Computed values

| crystal | space group | case | method | remark | result |
|---|---|---|---|---|---|
| β-Si3N4 | P63/m | Zn on Si's site, neutral, 2 unpaired electrons, 1e20 defects/cm³, averaged over directions | HSE06 (partly with r2SCAN force constants) + T-matrix and Boltzmann transport | the same calculation in r2SCAN missed its lab check; leaves out scattering by the defect's spin or reorientation; may not be converged in the phonon mesh; this method makes the pure crystal's conductivity far too high; the force constants are rough | lattice thermal conductivity κL at 300 K in the mass-only approximation for defect scattering 133 W m⁻¹ K⁻¹; LTC at 300 K with the defect modelled solely by changes in interatomic force constants 83.3 W m⁻¹ K⁻¹ |
| ZnInGaO4 | R3m | B on In's site, ordered model, charge +3, 1 unpaired electron, B relaxed off the site, no free-carrier scattering, averaged over directions | HSE06 (partly with r2SCAN force constants) + T-matrix and Boltzmann transport | the same calculation in r2SCAN missed its lab check on dopants that give free carriers; the defect's scattering is probably a little low; leaves out scattering by the defect's spin or reorientation; the real, disordered material conducts heat much less well | lattice thermal conductivity κL (300 K, 1e17 defects/cm³) 24.6 W m⁻¹ K⁻¹; lattice thermal conductivity (LTC) with 1 × 10^18 defects/cm^3 at T = 300 K 24.4 W m⁻¹ K⁻¹; lattice heat conductivity for 1 × 10¹⁹ defects per cubic centimeter at 300 K 22.8 W m⁻¹ K⁻¹; κ_latt(300 K) at a defect concentration of 1×10²⁰ cm⁻³ 15.7 W m⁻¹ K⁻¹; lattice thermal conductivity at 300 K for a defect concentration of 1 × 10²¹ cm⁻³ 6.92 W m⁻¹ K⁻¹ |
| Si | - | interstitial Cu atom (Cu_i), neutral, 1 unpaired electron, 1e20 defects/cm³ | PBEsol (partly with r2SCAN force constants) + T-matrix and Boltzmann transport | the same calculation in r2SCAN missed its lab check; leaves out scattering by the defect's spin or reorientation; sensitive to a small gap between the defect's levels | κ_lat at 300 K with defect-induced IFC changes alone (defect mass set to zero) 95.5 W m⁻¹ K⁻¹ |
| 4H-SiC | P6_3mc | La replacing C (La_C), 4H polytype, hexagonal (h) C site, charge +3, La relaxed off the site, no free-carrier scattering, 1e20 defects/cm³ | HSE06 (partly with r2SCAN force constants) + T-matrix and Boltzmann transport | the same calculation in r2SCAN missed its lab check on dopants that give free carriers; the defect's scattering is probably a little low; from a small supercell, whose images affect the defect strongly | 300 K lattice thermal conductivity k⊥c 107 W m⁻¹ K⁻¹; c-axis lattice thermal conductivity κL at 300 K 97.9 W m⁻¹ K⁻¹ |
| monoclinic Ga2O3 | - | Cr replacing Ga (Cr_Ga), octahedral Ga site, charge +1, 2 unpaired electrons, no free-carrier scattering, 1e20 defects/cm³, axes b < c < a | HSE06 (partly with r2SCAN force constants) + T-matrix and Boltzmann transport | the same calculation in r2SCAN missed its lab check on dopants that give free carriers; the defect's scattering is probably a little low; leaves out scattering by the defect's spin or reorientation; the change in the bonds probably reaches beyond the atoms calculated | κL along a at 300 K 10.8 W m⁻¹ K⁻¹; phonon thermal conductivity in the b direction at 300 K 16.9 W m⁻¹ K⁻¹; lattice thermal conductivity perpendicular to the ab plane at 300 K 14.5 W m⁻¹ K⁻¹ |